Computed values

We ran TASK on r2SCAN geometries on Sb-substituted 3C-SiC (F-43m, 1.56% of the C sublattice, dopant concentration 7.6×10²⁰ cm⁻³) (periodic array of neutral dopants, at the undoped r2SCAN lattice, no spin-orbit coupling) (remark: not checked against measurements) and found that its electron Fermi energy (EF − Ec) from the unperturbed host band structure at the same carrier concentration is 0.450 eV and its electronic density of states at EF from the undoped band structure, rigidly filled with the same number of conduction electrons is 2.7e+21 per eV per cm³.
When the reaction CH3* → CH3(g) (desorption of a radical) at a surface C atom on otherwise H-covered diamond(001)-2×1 (a neighbouring C bears H, 1.01 nm² cell) is calculated with r2SCAN+rVV10 (remark: not checked against measurements), the desorption reaction energy is 3.77 eV.
We ran r2SCAN on HSE06 geometries on a pair made of Mg incorporated on the Si sublattice and O incorporated on the N sublattice in beta-Si₃N₄ (charge +1, spin 1, on the N site with 3 Si at a mean 1.74 Å, about C1 symmetry, nucleus: N with 2 Si at 1.73 to 1.74 Å and 1 Mg at 2.01 Å, 3.09 Å from the atom with the most spin) and found that its e²Qq/h (¹⁴N) is 2.57 MHz and its atomic spin population (Voronoi partitioning) is 0.490 electrons.
When the [SnF₄]²⁻ dianion in the aqueous phase (seesaw, singlet) is calculated with ωB97M-V/SMD//B3LYP-D4 with no outer waters, the HOMO energy level (E_HOMO) is -8.218 eV, the LUMO energy level (E_LUMO, potentially a diffuse state) is 1.286 eV, the gas-to-solution transfer energy (continuum solvent model) is -878.1 kJ/mol and the electric dipole moment with respect to the center of mass is 6.13 D.
When a surface O atom (bonded to Si, and to Si of the adsorbate; 0.1 Å below the adsorbate-free surface's top heavy atom) beside the adsorbed product of the step O-H* + SiMe3(NMe2) → O-SiMe3* + HNMe2 on dehydrated a-SiO₂ (strained, exposed Si sites, 1.4 free OH nm⁻²) (coverage 0.69 per nm²) is calculated with PBEsol ΔSCF on r2SCAN+rVV10 geometries (remark: its lab check passed, but had no case like this; one small patch, and a learned potential made the glass; the surface is metastable, as it has a lower form; the product may have lower forms), the O 1s BE (vs. E_vac of the adsorbate-free surface, one-point calibration to experiment) is 537.38 eV and the O 1s core-level shift with respect to the substrate line is -0.79 eV.
We ran HSE06 hybrid DFT on LuRhGe (space group Pnma) (r2SCAN structure, axes b < a < c) and found that its ballistic conductance per unit area across the (111) plane is 0.299 ×10¹⁵ S/m².
We ran r2SCAN ΔSCF on r2SCAN+rVV10 geometries on a C atom (in C2H5O; bonded to 2 H, O and C) of reacted Si(OEt)4 (split into C6H15O3Si (on Mo and O) and C2H5O (on Mo)) on Mo(110) slab with a p(2×1) array of O adatoms in threefold-coordinated hollows (½ monolayer) (coverage 0.89 per nm²) (remark: its lab check passed, but had no case like this; other products may be lower) and found that its BE(C 1s) relative to the Fermi edge with single-line experimental calibration is 286.15 eV.
We ran r2SCAN-D4/SMD//B3LYP-D4 on Si-Ge bond breaking by HF(aq) in SiGe modeled as a SiH₂(OH)-GeH₃ cluster (3 further explicit waters, etchant at 1 mol/L, associative path) (remark: this method missed its lab check) and found that its G_rel of the reactant complex (RC) at 25 °C, with the infinitely separated reactants set to zero is 16.3 kJ/mol, its Gibbs free energy of the first intermediate (adduct) relative to the separated reactants at 25 °C is 49.4 kJ/mol, its relative free energy of TS2 at 25 °C (Si-Ge cleavage, separated reactants taken as zero) is 59.7 kJ/mol, its Gibbs free energy of the second intermediate (bond cleaved, new group on the central atom) relative to the separated reactants at 25 °C is 43.5 kJ/mol and its ΔG(separated reactants → product complex) at 25 °C is -82.4 kJ/mol.
We ran r2SCAN meta-GGA on Mg_W at the unstable stacking fault along the 1/2[111̄] slip path on (112) in W (space group Im3̄m) and found that its Q_Bader(Mg), site nearest the fault plane is 1.56 e, its dNN(Mg), site closest to fault plane is 2.729 Å, its QTAIM charge of Mg at a site remote from the fault is 1.59 e, its nearest-neighbor distance of Mg far from the fault is 2.784 Å and its defect relaxation volume away from the fault, in the bulk-like region is 0.3 Å^3.
We ran HSE06 on r2SCAN geometries on an In atom (bonded to 5 O; to 4 O without the defect; 3.90 Å from the defect) at an O vacancy holding one H (charge +1; as H on metal; the missing O was bonded to 4 In; nearest metals In at 2.0 Å, In at 2.1 Å, In at 2.2 Å, In at 2.8 Å and In at 3.7 Å) in amorphous phase of In-Ga-Zn-O with 4:1:1 cation stoichiometry (remark: such values missed their lab check, which had only other elements; a learned potential made the glass) and found that its indium-115 quadrupolar coupling C_Q is -331 MHz.
We ran r2SCAN meta-GGA on an a-ZrO₂/a-SiO₂ stack (interface 2) (remark: one small model of the interface; the same calculation in HSE06 missed its lab check) and found that its valence band maximum of amorphous ZrO₂ relative to that of amorphous SiO₂ is 0.37 eV and its conduction band offset, EC(a-SiO₂) − EC(a-ZrO₂) is 2.00 eV.
We ran r2SCAN meta-GGA on Cl at the Σ19 (331)[1-10] symmetric tilt grain boundary in fcc Cu (one solute atom per 1.11 nm²) (remark: only its sign was checked against measurements) and found that its Rice-Wang change in cleavage work per impurity atom (negative when embrittling), impurity left in place on cleavage is -2.78 eV and its solute-induced change in work of separation, without solute migration to a more stable surface site is -0.40 J m⁻².
When an In atom (neighbours O at 2.14, 2.14, 2.19, 2.31 and 2.38 Å; H at 1.81 Å; nearest metal Zn at 3.17 Å; 1.81 Å from the defect) at interstitial H (charge -1; as H on metal; nearest metals In at 1.8 Å, In at 2.0 Å, In at 3.3 Å, Zn at 3.4 Å and Ga at 3.4 Å) in low-density amorphous InGaZnO₄ (5.53 g/cm³) is calculated with r2SCAN ΔSCF (remark: not checked against measurements; a learned potential made the glass; usually not the lowest form at this charge; without the cell's charged background, about 0.2 eV higher per unit of positive charge), the In 3d XPS binding energy shift vs. the mean over In atoms in the defect-free film is -0.12 eV.
When antipolar orthorhombic (Pbca) ZrO2 with Sr on 3.12% of the cation sites and compensating vacancies on 1.56% of the O sites (clamped to the polar phase's (001) plane at -3% biaxial strain, in its own lowest orientation, one quasi-random Zr31SrO63 cell) is calculated with r2SCAN+rVV10 (remark: not checked against measurements), the energy difference from the polar Pca2_1 film, E − E_film(Pca2_1) is -84.5 meV per formula unit.
When an O atom (neighbours Ga at 1.83 Å (which has 3 O), Zn at 1.95 Å (4 O), Zn at 1.97 Å (4 O); 2.77 Å from the defect) at an O vacancy (charge +1; the missing O was bonded to 1 In, 1 Ga and 2 Zn; nearest metals Ga at 1.9 Å, Zn at 1.9 Å, In at 2.1 Å, Zn at 2.4 Å and In at 3.3 Å) in amorphous phase of In-Ga-Zn-O with 1:1:2 cation stoichiometry is calculated with r2SCAN meta-GGA (remark: not checked against measurements; a learned potential made the glass; it may ionize in a larger cell; this form is never the stable one in HSE06), the ¹⁷O isotropic hyperfine coupling constant is -48.7 MHz, the ¹⁷O hyperfine tensor eigenvalue closest to zero is -37.0 MHz, the ¹⁷O hyperfine principal value (intermediate in magnitude) is -37.2 MHz and the ¹⁷O hyperfine tensor eigenvalue of greatest magnitude is -71.8 MHz.
When S-site H in free-standing 1T-PtS₂ single layer is calculated with HSE06 hybrid DFT (remark: a hybrid suits the metal reservoir poorly; a lower bound, as the guest's own compounds aren't counted; not checked against measurements), the defect formation energy in the neutral charge state, Pt-rich limit, H₂ gas as the H reservoir is 1.26 eV and the defect formation energy in the neutral charge state, S-rich limit, H₂ gas as the H reservoir is 1.98 eV.
When an isolated neutral Ar–Y atom pair (lowest electronic state found, the interaction energy over the bare nuclei's repulsion) is calculated with scalar-relativistic r2SCAN (remark: not checked against measurements), the ratio of the interatomic potential to the unscreened nuclear Coulomb repulsion at 3.25 Å is 2.79e-05 and the ratio of the interatomic potential to the unscreened nuclear Coulomb repulsion at 3.5 Å is 1.57e-05.
When Al(CH₃)₃I_ad → Al(CH₃)₃_ad + I_ad on Al-terminated γ-TiAl (110) is calculated with r2SCAN+rVV10//rev-vdW-DF2 (remark: this method puts whole depositions too far uphill; the slab's lower magnetic state isn't used), the reaction energy with each species adsorbed separately is -0.47 eV.
We ran transition-state theory on rev-vdW-DF2//r2SCAN+rVV10 on the reaction O-H* + MoOCl4 → O-MoOCl3* + HCl at a full inhibitor layer of bis(dimethylamino)dimethylsilane (bound by SiMe2(NMe2)2 + H* → SiC4H12N* + C2H7N; 1.8 per nm²), less one molecule per cell, on a-Al₂O₃ (7.2 OH/nm²) (1.11 nm² cell, gas at 10 Pa) (remark: not checked against measurements; one patch of a glass that a learned potential made; other bonds change too; the slab has a lower form; with estimated vibrations) and found that its log10 kr (reverse reaction, kr in s⁻¹) at 400 °C is 6.0, its Arrhenius activation energy of the gaseous product's desorption step, 400 °C is 0.35 eV and its log10 of the first-order rate constant for desorption of the gaseous product in s⁻¹ at 400 °C is 11.6.
When Mo incorporated on the Hf sublattice in monoclinic HfO₂ (charge -3, spin 1/2, about C1 symmetry, nucleus: Hf with 7 O at 1.99 to 2.29 Å, 3.89 Å from the atom with the most spin) is calculated with HSE06 hybrid DFT (remark: hardly checked against measurements for such a metal; this charge is never the stable one; the isotropic part lacks core polarization), the ¹⁷⁷Hf isotropic hyperfine parameter a_iso is 6.37 MHz and the ¹⁷⁷Hf anisotropic hyperfine parameter b (A∥ = a + 2b) is 0.28 MHz.
We ran scalar-relativistic LDA on an isolated neutral Cu–La atom pair (lowest electronic state found, relative to the separate atoms) (remark: not checked against measurements) and found that its pair interaction energy at an interatomic distance of 0.7 Å is 725.1 eV, its pair interaction energy at an interatomic distance of 0.8 Å is 425.7 eV, its pair interaction energy at an interatomic distance of 0.9 Å is 249.7 eV, its pair interaction energy at an interatomic distance of 1 Å is 149.2 eV, its pair interaction energy at an interatomic distance of 1.1 Å is 91.21 eV and its pair interaction energy at an interatomic distance of 1.2 Å is 56.59 eV.
When the reaction IrCl(CO)2* → Ir(CO)2* + Cl* on Si-terminated IrSi(011) (axes b < a < c) is calculated with harmonic transition-state theory on optB88-vdW//rev-vdW-DF2 (remark: the same calculation in rev-vdW-DF2 missed its lab check on barriers), the log10 of the forward rate constant in s⁻¹ at 200 °C is 6.0, the log10 of the forward rate constant in s⁻¹ at 300 °C is 7.2, the log10 of the forward rate constant in s⁻¹ at 400 °C is 8.0 and the log₁₀(k_−1/s⁻¹), reverse step, per site with θ = 1 for each reacting adsorbate, T = 300 °C is 0.5.
We ran ωB97M-V//ωB97X-D3(BJ) on gaseous Co(acac)3 (name: tris(acetylacetonato)cobalt) (remark: not checked against measurements) and found that its VIE is 7.94 eV, its adiabatic IE is 7.51 eV, its vertical electron affinity is 0.48 eV, its adiabatic EA is 2.20 eV and its anion vertical electron detachment energy (VEDE) is 3.64 eV.
We ran PBE0-D3(BJ)//ωB97X-D3(BJ) on the gas-phase addition WO2Cl2 + SiH4 → WO(SiH3)(OH)Cl2 (remark: not checked against measurements) and found that its ΔHr(T = 298 K) is 31.0 kJ/mol.